BeThO3 in Pm-3m by r²SCANh, of the electrons alone, at long wavelengths -> linear birefringence 0.000, index of refraction 2.258
hexagonal NaTaO2 in P-6m2, #187 by r²SCAN -> ρ_calc 8.99 g/cc, formation energy ΔE_cp relative to the most competing phases 36 meV/atom, cohesive energy of the solid 6.10 eV per atom
cubic magnesium antimonide (Mg3Sb2) in P213, #198 by HSE06 -> calculated energy gap 1.96 eV [observed: Mg3Sb2 (α, P-3m1): band gap 0.82 eV (298 K)]
BeP2 in Pna21, carriers: electrons by full matrix elements in PBEsol, on HSE06's bands -> full-matrix-element electron mobility 570 cm²/(V s)
monoclinic CuTi2O5 in C2/c, #15 by r²SCAN+U -> net spin moment 0.00 μB/atom
trigonal Ga2Si3Se2 in P-3m1, #164, temperature: 300 by Boltzmann equation in r²SCAN+rVV10 -> average lattice thermal conductivity at 300 K from the Boltzmann transport equation with r2SCAN 23.82 W/(m·K), 300 K lattice thermal conductivity (LTC) in the lowest-κ direction from r2SCAN Boltzmann transport calculations 1.09 W/(m·K), κ_L,max/κ_L,min (r2SCAN+vdW, 300 K) 32.3, mode-averaged phonon linewidth normalized by frequency at 300 K in r2SCAN with van der Waals corrections 0.6 %, relative coherence contribution to the lattice thermal conductivity at 300 K (BTE, r2SCAN) 0.47 %
rhombohedral Al3CrO6 in R3, #146 by r²SCAN+U -> largest local moment 2.42 μ_B, J_s 0.00 T, E(lowest non-FM order) − E(FM) -2 meV per magnetic atom
orthorhombic yttrium tritelluride (YTe3) in Cmcm, #63 by G0W0@r²SCAN -> inelastic lifetime τ of 2 eV electrons in the G0W0 approximation 17.2 fs, λ_IMFP of electrons at an energy of 2 eV (G0W0) 11.1 nm, λ_IMFP of electrons at an energy of 5 eV (G0W0) 2.1 nm, G0W0 hole lifetime at 2 eV 7.6 fs, inelastic mean free path (IMFP) of 2 eV holes from G₀W₀ 3.2 nm
rhombohedral Y6IrO12 in R-3, #148 by Boltzmann equation in r²SCAN (remark: without scattering by spins) -> lattice thermal conductivity anisotropy ratio κ_max/κ_min at 300 K (BTE, r2SCAN) 1.26, 300 K lattice thermal conductivity (LTC) in the lowest-κ direction from r2SCAN Boltzmann transport calculations 5.06 W/(m·K), orientationally averaged κ_lat at 300 K from r2SCAN 5.5 W/(m·K)
orthorhombic HfSnO4 in Cmmm, #65, temperature: 300, grain: 20 by r²SCAN -> c-axis lattice thermal conductivity at 300 K from the Boltzmann transport equation with r2SCAN 44.83 W/(m·K)
LiGaTi2O6 in C2/m by r²SCAN -> ρ_calc 4.39 g/cc, cohesive energy of the solid 5.84 eV per atom
orthorhombic dysprosium borate (DyBO3) in Pnma, #62 by r²SCAN (remark: 4f moments left out) -> net spin moment 0.00 μB/atom